Computed values

crystal & symmetry & functional & formation energy referenced to the Imm2 phases of Ag₂SiTe₃ and Ag₂SiSe₃ [meV per atom] \\
\hline
Ag₂SiTeSe₂ & Imm2, no. 44 & r2SCAN meta-GGA & -21.28 \\